Simulation summary

body-centered cubic W, neutral lattice vacancy, 32-atom cell, μ$_i$ = μ$_i$(pure element) | EAM (force field) | E$_f$ 3.5 eV [experiment: W (bcc, Im-3m): vacancy formation energy = 3.6 eV (quenching)]
RuNiAl$_2$ [P4/mmm], neutral aluminum-on-ruthenium antisite, 32-atom cell, μ$_i$ = μ$_i$(pure element) | MACE-MPA-0 (machine-learned potential) | E$_f$ 1.6 eV